Simulation summary

Formula; Symmetry; Method; Result
Ir3 Zn5; #139; r2SCAN meta-GGA; g(EF) 0.25 per eV per atom
La1 Pd1 Rh1 Y1; #38; r2SCAN meta-GGA; "main component Vzz of the EFG tensor at Rh 7.21 ×10²¹ V/m²; asymmetry parameter η of the Rh EFG tensor 0.94; main component Vzz of the EFG tensor at Pd 7.97 ×10²¹ V/m²; asymmetry parameter η of the Pd EFG tensor 0.16; Pd quadrupolar coupling constant CQ (absolute value) 127 MHz; highest nuclear quadrupole resonance frequency of palladium 37.9 MHz"
Cr1 Mg30 O32 Zn1; #123; r2SCAN+U shifted to the HSE06 gap; "E_onset (direct absorption, α = 1/μm) 4.22 eV; calculated absorption onset energy minus bandgap 1.47 eV; E_onset (direct absorption, α = 10/μm) 6.91 eV; optical absorption coefficient for vertical transitions at a wavelength of 589 nm 0.00 per μm; maximum theoretical PV efficiency for a 0.5-micrometer-thick absorber (direct absorption only) 0.8 %"
C4 Cl2 K2 N4 Pt1; #14; r2SCAN meta-GGA; "3p orbital population per K atom (occupied states) 6.0; band center ε_3p − E_VBM of occupied K states -10.92 eV; 5d orbital population per Pt atom (occupied states) 8.1; band center ε_5d − E_VBM of occupied Pt states -4.04 eV; 2p orbital population per C atom (occupied states) 2.6; band center ε_2p − E_VBM of occupied C states -2.87 eV"
Co3 Ni3 S8; #166; r2SCAN meta-GGA; "main component Vzz of the EFG tensor at Co -3.20 ×10²¹ V/m²; asymmetry parameter η of the Co EFG tensor 0.16; Co quadrupolar coupling constant CQ (absolute value) 32.5 MHz; highest nuclear quadrupole resonance frequency of cobalt 6.95 MHz"
Fe1 Ga1 Hf1 Ir1; #216; r2SCAN meta-GGA; calculated band gap including spin-orbit coupling 0.00 eV
Al1 Hf1 Pt1 Ru1; #119; r2SCAN meta-GGA; absorptive part ε2 of the interband dielectric function averaged from 800 to 2500 nm 12
Hf3Pd3Sb4; I-43d; r2SCAN meta-GGA; "rigidity modulus 49.9 GPa; Young's modulus E 133 GPa; Poisson's ratio ν 0.33; crystal density 10.8 g cm⁻³; bulk modulus B 128 GPa; universal anisotropy index A^U 0.03"
Sc1 Te6 Y3; #148; r2SCAN+rVV10; "mn* parallel to the (001) plane 2.7 m0; me* along c 1.4 m0"
C11H5AuCl2F5N; #2; r2SCAN+rVV10 shifted to the HSE06 gap; "n∞ 1.80; electronic dielectric constant 3.22; RI at 589 nm 1.85; optical birefringence (λ → ∞) 0.289; birefringence at 589 nm 0.326; Abbe number Vd 21"
TaNi2Rh; Amm2; r2SCAN meta-GGA; "optical absorption per unit volume of a small spherical particle in water between 400 and 700 nm 7.9 μm²/μm³; optical absorption per unit volume of a small spherical particle in water between 700 and 1350 nm 2.4 μm²/μm³"
Rh1 Sc1 Si3; #65; r2SCAN meta-GGA; "interband part of Im ε(ω) at a photon energy of 0.5 eV 53; interband part of Im ε(ω) at a photon energy of 0.75 eV 32; interband part of Im ε(ω) at a photon energy of 1 eV 26; interband part of Im ε(ω) at a photon energy of 1.25 eV 17; interband part of Im ε(ω) at a photon energy of 1.5 eV 14; interband part of Im ε(ω) at a photon energy of 2 eV 14"
EuLuCuTe3; Cmcm; r2SCAN+rVV10; "energy above the convex hull 0.0 meV per atom; E_coh per atom 4.44 eV per atom; crystal density 7.67 g cm⁻³; SOC-corrected formation energy -1.322 eV per atom"
La2FeGa6; Fm-3m; r2SCAN meta-GGA; "net magnetization 0.17 T; Fermi-level spin polarization -14 %"
Cu1 La2 Ni4 P3; #115; r2SCAN meta-GGA; formation energy -0.9 eV per atom
GdPt2; Fd-3m; r2SCAN meta-GGA; "CIE L* 81; CIELAB a* 3; CIELAB b* -2; C* (CIELAB color) 4"
Ag2HgGeTe4; I-42m; r2SCAN+rVV10; "stiffness coefficient c11 55.9 GPa; stiffness coefficient c12 39.1 GPa; stiffness coefficient c13 41.1 GPa; stiffness coefficient c33 56.5 GPa; stiffness coefficient c44 18.4 GPa; stiffness coefficient c66 19.2 GPa"
Ga3 Pt1 Y4; #25; r2SCAN meta-GGA; calculated band gap including spin-orbit coupling 0.00 eV
Mg2 O4 V1; #141; r2SCAN+U; "3d orbital population per V atom (occupied states) 3.0; band center ε_3d − E_VBM of occupied V states -4.30 eV; 2p orbital population per O atom (occupied states) 5.2; band center ε_2p − E_VBM of occupied O states -4.49 eV"
Am2 O16 Zr7; #148; r2SCAN meta-GGA; formation energy -3.6 eV per atom
Mo1 Zn1 Zr6; #139; r2SCAN meta-GGA; "interband part of Im ε(ω) at a photon energy of 0.5 eV 90; interband part of Im ε(ω) at a photon energy of 0.75 eV 66; interband part of Im ε(ω) at a photon energy of 1 eV 52; interband part of Im ε(ω) at a photon energy of 1.25 eV 44; interband part of Im ε(ω) at a photon energy of 1.5 eV 32; interband part of Im ε(ω) at a photon energy of 2 eV 22"
Br6 In2 K3 Tl1; #12; r2SCAN+rVV10; "average net Bader charge per K atom 0.83 e; average net Bader charge per Tl atom 0.67 e; average net Bader charge per In atom 0.72 e; average net Bader charge per Br atom -0.77 e"
Al1 F6 Y1; #225; r2SCAN meta-GGA; "main component Vzz of the EFG tensor at Y 0.00 ×10²¹ V/m²; main component Vzz of the EFG tensor at Al 0.00 ×10²¹ V/m²; main component Vzz of the EFG tensor at F 8.18 ×10²¹ V/m²; asymmetry parameter η of the F EFG tensor 0.00"
In1 Nb2 Ti3; #123; r2SCAN meta-GGA; largest on-site spin moment (sphere-integrated) 0.98 μB